Computed values

According to PW91, the (100) surface of Co2Cu (I4/mmm) (6.4 Å film) has a DOS near E<sub>F</sub> (about ±0.2 eV) of 0.903 states/eV per atom, a near-E<sub>F</sub> spin polarization of -64.30 % and a max. atomic spin moment m<sub>s</sub> of 1.833 μB.
According to PBEsol, a neutral manganese vacancy (V<sub>Mn</sub>) in ordered NaMnAs<sub>0.5</sub>Sb<sub>0.5</sub> (P4mm) (calculated in a cell of 24 atoms) has an average outward displacement of the defect's nearest neighbors of -0.035 Å and a largest atomic shift in the host crystal of 0.165 Å.
According to PBEsol, the (001) surface of ordered Ge<sub>0.5</sub>Si<sub>0.5</sub>O<sub>2</sub> (P2<sub>1</sub>/c) (4.7 Å thick) has an ionization energy of 8.29 eV.
At the PBEsol level, ordered KBr<sub>0.25</sub>Cl<sub>0.75</sub> (Im-3m) shows a highest phonon frequency at q = 0 for the cell used in the calculation of 143.4 cm^-1, a mixing enthalpy with respect to Pm-3m KCl and Pm-3m KBr of 7.376 meV/atom, a hole effective mass (harmonic mean over directions) of 1.136 m0, a VRH shear modulus G of 11.16 GPa, an isotropic Young's modulus in the Voigt–Reuss–Hill (VRH) scheme of 28.45 GPa and a Voigt-Reuss-Hill Poisson ratio ν<sub>VRH</sub> of 0.275.
At the PBEsol level, a (100)-oriented slab of HfO<sub>2</sub> (around 9 Å in thickness) shows a computed bandgap energy of 3.27 eV.
According to PBEsol, a neutral Mg-on-Al antisite in T2-MgAl2C2 (P-3m1) (30-atom cell, from the pure elements) has a formation energy of 2.10 eV.
According to PBEsol, antimony substituting for tin (Sb<sub>Sn</sub>) in ordered Sn<sub>1.5</sub>Ge<sub>1.5</sub>N<sub>4</sub> (P-6) (1/6 substitution) has a lattice parameter a of 8.407 Å, a c-axis length of 3.257 Å, a ⟨d<sub>NN</sub>⟩ (dopant site, 4-fold coordination) of 2.029 Å and a per-atom volume change ΔV/V<sub>0</sub> of 0.712 %.
According to PBE+D3(BJ), the (11-20) surface of ordered InP<sub>0.5</sub>As<sub>0.5</sub> (R3m) (4.2 Å thick) has a conduction band minimum below the vacuum level of 3.42 eV.
At the PBE level, ordered Si<sub>0.5</sub>Ge<sub>0.25</sub>Sn<sub>0.25</sub> (R3m) shows a lattice parameter a of 4.130 Å and a c-axis length of 20.28 Å.
According to PBE, Cd4TeS3 (P-43m) (remark: doubtful: it includes the strain energy of another functional's geometry) has a mixing enthalpy with respect to F-43m CdS and F-43m CdTe of 31.09 meV/atom.
At the PBE+D3 level, Sn2GeSi (P3m1) shows a DOS near E<sub>F</sub> (about ±0.4 eV) of 0.149 states/eV per atom.
At the PBE level, Nb substituting for Ti in TiCuSb (P63/mmc) (1 in 12) shows a lattice parameter a of 4.541 Å, a c-axis length of 5.748 Å, a ⟨d<sub>NN</sub>⟩ (dopant site, 14-fold coordination) of 2.971 Å and a per-atom volume change ΔV/V<sub>0</sub> of 0.127 %.